Computed values

SiCl3CH3 adsorbate on Ru/Si-terminated RuSi(110) in the CsCl structure; rev-vdW-DF2; closest Cl(ads)–Ru(surf) contact: 2.81 Å; C-H bond length of the adsorbed species: 1.10 Å; C-Si bond length of the adsorbed species: 1.84 Å; longest Si-Cl bond length in the adsorbate: 2.08 Å
w-Ga0.75Sc0.25N:Lu with Lu at 2.08% of cation sites, zero stress, single Ga35Sc12LuN48 SQS, monodomain state; r2SCAN+rVV10; clamped-ion e33: -0.88 C/m²; e33 − e33^(0), with e33^(0) the clamped-ion term: 2.45 C/m²; clamped-ion elastic stiffness C33: 377 GPa
fragmentation of surface-bound (CH3)3CNH2 into surface-bound CH3C(CH3)CH3 and NH2 on the (001) face of beta-Mo2N terminated by molybdenum and nitrogen; harmonic transition-state theory on optB88-vdW//rev-vdW-DF2 (remark: the same calculation in rev-vdW-DF2 missed its lab check on barriers); log10(k_f/s⁻¹) at 200 °C: 1.0; log10(k_f/s⁻¹) at 300 °C: 3.1; log10(k_f/s⁻¹) at 400 °C: 4.6; log10 of the site-normalized backward rate constant in s⁻¹ at unit coverages, 300 °C: -0.3; base-10 logarithm of the reactive sticking coefficient at 300 °C: -0.3
SiO2 (amorphous, 4.1 surface OH per nm²), C atom (in C6H16NSi; bonded to 2 H, N and C; one of 2 alike) of the adsorbed product of the step O-H* + SiMe3(NEt2) → O-SiMe2(NEt2)* + CH4, adsorbed at an areal density of 0.69/nm²; PBEsol ΔSCF on r2SCAN+rVV10 geometries (remark: not checked against measurements; one small patch, and a learned potential made the glass; the surface is metastable, as it has a lower form; the product may have lower forms); core-level C 1s binding-energy shift (relative to C bonded to 2 H, N and C in gaseous SiMe3(NEt2)): -0.14 eV